compound  space group  functional  result
NbNi5Cu2  I4/mmm  r2SCAN meta-GGA  plasma energy ħω_p 3.02 eV; r.m.s. Fermi speed 3.24 ×10⁵ m/s; ρλ 19.6 ×10⁻¹⁶ Ω m²; minimum plasma frequency 2.73 eV; max. plasma freq. 3.54 eV; ρ0λ along the best axis 16.7 ×10⁻¹⁶ Ω m²
CaIr2O9Sr3  #14  r2SCAN meta-GGA  plasma energy ħω_p 1.50 eV; r.m.s. Fermi speed 2.47 ×10⁵ m/s; ρλ 56.3 ×10⁻¹⁶ Ω m²; minimum plasma frequency 0.70 eV; max. plasma freq. 1.81 eV; ρ0λ along the best axis 38.8 ×10⁻¹⁶ Ω m²
Ba2Co2Ge2N  #2  r2SCAN meta-GGA  plasma energy ħω_p 1.89 eV; r.m.s. Fermi speed 2.81 ×10⁵ m/s; ρλ 42.0 ×10⁻¹⁶ Ω m²; minimum plasma frequency 1.14 eV; max. plasma freq. 2.33 eV; ρ0λ along the best axis 29.5 ×10⁻¹⁶ Ω m²
Al3Ge2Y3  #63  r2SCAN meta-GGA  plasma energy ħω_p 2.90 eV; r.m.s. Fermi speed 4.25 ×10⁵ m/s; ρλ 26.2 ×10⁻¹⁶ Ω m²; minimum plasma frequency 2.80 eV; max. plasma freq. 3.06 eV; ρ0λ along the best axis 24.1 ×10⁻¹⁶ Ω m²
Ir2Pd3Ti4  #12  r2SCAN meta-GGA  plasma energy ħω_p 2.73 eV; r.m.s. Fermi speed 2.31 ×10⁵ m/s; ρλ 17.3 ×10⁻¹⁶ Ω m²; minimum plasma frequency 2.40 eV; max. plasma freq. 3.14 eV; ρ0λ along the best axis 13.5 ×10⁻¹⁶ Ω m²
RuY2  #189  r2SCAN meta-GGA  plasma energy ħω_p 1.40 eV; r.m.s. Fermi speed 2.71 ×10⁵ m/s; ρλ 72.6 ×10⁻¹⁶ Ω m²; minimum plasma frequency 1.25 eV; max. plasma freq. 1.46 eV; ρ0λ along the best axis 66.9 ×10⁻¹⁶ Ω m²
CoHf  #63  r2SCAN meta-GGA  plasma energy ħω_p 2.60 eV; r.m.s. Fermi speed 3.58 ×10⁵ m/s; ρλ 28.5 ×10⁻¹⁶ Ω m²; minimum plasma frequency 1.09 eV; max. plasma freq. 3.38 eV; ρ0λ along the best axis 17.8 ×10⁻¹⁶ Ω m²
CuHfZnZr  #216  r2SCAN meta-GGA  plasma energy ħω_p 3.33 eV; r.m.s. Fermi speed 3.06 ×10⁵ m/s; ρλ 14.6 ×10⁻¹⁶ Ω m²
GePd8V2  #71  r2SCAN meta-GGA  plasma energy ħω_p 2.56 eV; r.m.s. Fermi speed 2.36 ×10⁵ m/s; ρλ 20.2 ×10⁻¹⁶ Ω m²; minimum plasma frequency 1.62 eV; max. plasma freq. 3.51 eV; ρ0λ along the best axis 13.0 ×10⁻¹⁶ Ω m²
Ag2ScZn9  #166  r2SCAN meta-GGA  plasma energy ħω_p 3.45 eV; r.m.s. Fermi speed 5.71 ×10⁵ m/s; ρλ 24.9 ×10⁻¹⁶ Ω m²; minimum plasma frequency 3.40 eV; max. plasma freq. 3.48 eV; ρ0λ along the best axis 24.1 ×10⁻¹⁶ Ω m²
Ge2Rh2Sr  #139  r2SCAN meta-GGA  plasma energy ħω_p 4.08 eV; r.m.s. Fermi speed 6.82 ×10⁵ m/s; ρλ 20.9 ×10⁻¹⁶ Ω m²; minimum plasma frequency 3.58 eV; max. plasma freq. 4.94 eV; ρ0λ along the best axis 16.9 ×10⁻¹⁶ Ω m²
AlMo3V2  #12  r2SCAN meta-GGA  plasma energy ħω_p 3.17 eV; r.m.s. Fermi speed 2.81 ×10⁵ m/s; ρλ 14.6 ×10⁻¹⁶ Ω m²; minimum plasma frequency 2.65 eV; max. plasma freq. 3.40 eV; ρ0λ along the best axis 12.9 ×10⁻¹⁶ Ω m²
CoCu2Ni3  #164  r2SCAN meta-GGA  plasma energy ħω_p 6.02 eV; r.m.s. Fermi speed 3.97 ×10⁵ m/s; ρλ 8.08 ×10⁻¹⁶ Ω m²; minimum plasma frequency 5.77 eV; max. plasma freq. 6.14 eV; ρ0λ along the best axis 7.46 ×10⁻¹⁶ Ω m²
Au12MgZn6  #148  r2SCAN meta-GGA  plasma energy ħω_p 6.60 eV; r.m.s. Fermi speed 10.1 ×10⁵ m/s; ρλ 11.9 ×10⁻¹⁶ Ω m²; minimum plasma frequency 6.27 eV; max. plasma freq. 7.23 eV; ρ0λ along the best axis 9.94 ×10⁻¹⁶ Ω m²
La2Ni4PSb3  #115  r2SCAN meta-GGA  plasma energy ħω_p 3.52 eV; r.m.s. Fermi speed 5.01 ×10⁵ m/s; ρλ 20.9 ×10⁻¹⁶ Ω m²; minimum plasma frequency 2.48 eV; max. plasma freq. 3.94 eV; ρ0λ along the best axis 16.5 ×10⁻¹⁶ Ω m²
ScSe5  #63  r²SCAN+rVV10  plasma energy ħω_p 3.86 eV; r.m.s. Fermi speed 8.12 ×10⁵ m/s; ρλ 27.7 ×10⁻¹⁶ Ω m²; minimum plasma frequency 0.29 eV; max. plasma freq. 5.46 eV; ρ0λ along the best axis 13.8 ×10⁻¹⁶ Ω m²